DFT results

With HSE03, we obtain for orthorhombic ordered Al0.5Ga0.5Sb0.5As0.5 [Pmm2] (remark: doubtful: it includes the strain energy of another functional's geometry) an alloy formation enthalpy from the P-4m2 parent compounds Al2SbAs and Ga2SbAs of 1.873 meV atom⁻¹.